Calculated properties

Compound & Case & Method & Remark & Net spin on the atom (in its Voronoi cell) [electrons] \\
\hline
m-hafnia & Ti_Hf-Si_Hf pair, charge +1, spin 1/2, about C1 symmetry, nucleus: Si with 5 O at 1.70 to 1.88 Å, part of the defect, 1.77 Å from the atom with the most spin & r2SCAN on HSE06 geometries & a lower, rearranged state exists & -0.007 \\